compound & space group & functional & result \\
\hline
CsAg3O4 & P4/mmm & r²SCAN & shear modulus G 17 GPa; elastic modulus (E) 44 GPa \\
Na6PdI8 & Fm-3m & r2SCAN+rVV10 & average volume per atom 33.7 Å^3/atom \\
LuAlF6 & No. 20 & r²SCAN & formation energy per atom -4.07 eV atom⁻¹ \\
Li6NI3 & I4/m & r²SCAN & total magnetic moment per atom 0.00 μB/atom \\